vdW-DF2 run on Sc3In2Al3N8 (P2/m), neutral N vacancy (site 1 of 3), 32-atom cell finished: calculated widest band gap in the vicinity of the Fermi level = 0.891 eV, calculated highest occupied to lowest unoccupied eigenvalue gap = 0.000 eV